DFT results

| Formula | Case | Theory | Remark | Result |
|---|---|---|---|---|
| a free-standing (101) film of 6 cation layers cut from tetragonal (P42/nmc) ZrO2 | indexed on a 3.6 × 3.6 × 5.2 Å cell, bare, doped with 1 Be for Zr and 1 O vacancy per 45 Å² cell, dopants in the middle layers | one-shot HSE06 on r2SCAN+rVV10 orbitals and geometries | not checked against measurements; the doped film is only metastable | E_sol per Be (wurtzite BeO → monoclinic ZrO2) 2.409 eV per Be |
| crystalline InGaZnO4 (R3m) at a substitutional V doping level of 1.4×10²¹/cm³ (In-site fraction 11.1%) | crystalline, Ga and Zn in distinct layers, ordered neutral dopants, lattice constants fixed at pristine r2SCAN values, dopant site symmetry m, SOC neglected | r2SCAN meta-GGA | not checked against measurements; another form is close in energy, and other methods may prefer it; the relaxation didn't fully converge | rms electron–impurity matrix element times supercell volume at momentum transfer 0.73 Å⁻¹, 1.51 eV from the band edge 41 eV Å³ |